DFT results

A (10-11) slab of YCuIn (P-62m, no. 189) was studied in r2SCAN, where its surface energy γ equals 1.31 J m⁻². Within r2SCAN, MgVO2 (I41/amd, no. 141) is found to have a maximum magnetic moment on an individual atom of 2.12 μB, a magnetization of 0.00 T and an energy of the lowest non-ferromagnetic order relative to the ferromagnetic state of -292 meV per magnetic atom. Within r2SCAN+rVV10 with HSE06 band edges, rock-salt KF(100)/cubic GaN(110) is found to have a ΔEv (film relative to the substrate) of -3.78 eV and a ΔEc (film relative to the substrate) of 1.62 eV. Within r2SCAN+rVV10, hexagonal WS2(0001)/cubic BaSe(100) is found to have a work of separation of 0.352 J m⁻², a d_min (film–substrate) of 3.41 Å and an interfacial dipole energy of 0.366 eV. Within r2SCAN+rVV10, Pbcn W2C(010) on R-3m B6P(10-11) is found to have a d_min (film–substrate) of 1.64 Å and an interfacial dipole energy of -1.03 eV. BaSi on Si(111) was studied in r2SCAN, where its interfacial energy σ equals 0.516 J m⁻². Within r2SCAN, a (013) slab of NbV2W7 (P2/m, no. 10) is found to have a vacuum work function of 4.44 eV. Within r2SCAN+rVV10 with HSE06 band edges, cubic NaCl(100)/tetragonal AgAlS2(110) is found to have a ΔEv (film relative to the substrate) of -2.81 eV and a ΔEc (film relative to the substrate) of 0.679 eV. orthorhombic SrHfO3(001)/orthorhombic LaYO3(100) was studied in r2SCAN+rVV10, where its work of separation equals 2.82 J m⁻², its d_min (film–substrate) equals 2.08 Å and its interfacial dipole energy equals 0.358 eV. Within r2SCAN+rVV10, bcc Cs(110)/C15 HfMo2(110) is found to have a work of separation of 0.959 J m⁻², a d_min (film–substrate) of 3.67 Å and a ΔΦ (film relative to the substrate) of -2.02 eV. Within r2SCAN+rVV10 with HSE06 band edges, Fm-3m NaBr(100) on P-4m2 AlGaAs2(001) [zincblende (100)], fit 2 is found to have a ΔEv (film relative to the substrate) of -2.37 eV and a ΔEc (film relative to the substrate) of 1.21 eV. cubic TmMg(100)/cubic SrO(100), coincidence cell 2 was studied in r2SCAN+rVV10, where its d_min (film–substrate) equals 2.20 Å and its interfacial dipole energy equals 2.77 eV. rock-salt NaI(100)/SiC(110) (F-43m) was studied in r2SCAN+rVV10 with HSE06 band edges, where its ΔEv (film relative to the substrate) equals -0.947 eV and its ΔEc (film relative to the substrate) equals 1.30 eV. Zr3NbO (Pm-3m, no. 221) was studied in r2SCAN, where its enthalpy of formation equals -1.12 eV atom⁻¹. In3SnO6 (R3, no. 146) was studied in r2SCAN, where its bulk elastic modulus equals 161 GPa. Within r2SCAN+rVV10, monoclinic InTaO4(010)/monoclinic Ta2O5(111) is found to have a work of separation of 1.12 J m⁻², a d_min (film–substrate) of 2.09 Å and an interfacial dipole energy of -0.234 eV. Within r2SCAN+rVV10, cubic AlAs(110)/monoclinic Ba3As14(010) is found to have a work of separation of 0.518 J m⁻², a d_min (film–substrate) of 2.42 Å and an interfacial dipole energy of -0.101 eV. bcc K(110)/cubic HfB12(111), coincidence cell 4 was studied in r2SCAN+rVV10, where its d_min (film–substrate) equals 2.79 Å. the interface of Ge1−xSnx (x = 0.0625) with GaAs1−xSbx (x = 0.5) (substrate: In0.2Ga0.8As(110)) was studied in HSE06 + SOC (remark: this method failed a lab check: barrier for electrons), where its ΔEc (second layer relative to the first layer) equals 0.360 eV. cubic PtAl(100)/monoclinic ZrO2(11-1) was studied in r2SCAN+rVV10 (remark: this method failed a lab check: work of separation), where its work of separation equals 1.24 J m⁻². Within r2SCAN+rVV10 with HSE06 band edges, hexagonal CdS(11-20)/orthorhombic ScAlN2(010) [wurtzite (10-10)], coincidence cell 2 is found to have a ΔEv (film relative to the substrate) of -0.335 eV and a ΔEc (film relative to the substrate) of -2.35 eV. Within r2SCAN+rVV10 with HSE06 band edges, cubic Rb2SnCl6(111)/cubic Cs2SnCl6(111) is found to have a ΔEv (film relative to the substrate) of 0.127 eV and a ΔEc (film relative to the substrate) of -0.0173 eV. Within r2SCAN+rVV10 with HSE06 band edges, hexagonal NbN(10-10)/zinc-blende ZnTe(110) (remark: this method failed a lab check: a barrier's change between two metals on one substrate) is found to have an n-type Schottky barrier height of 1.68 eV and a p-type Schottky barrier height of 0.357 eV. Within r2SCAN+rVV10, the Tl(0001)/1L-WSSe (S side down) contact is found to have a work of adhesion W_adh for rigid separation of 0.451 J m⁻², a monolayer–substrate separation of 3.14 Å, a work function Φ of the contact of 3.54 eV and a ΔE_vac on adding the sheet of 0.0307 eV.